Calculated properties

AuSnAs (space group P3m1) by HSE06 → B0 85 GPa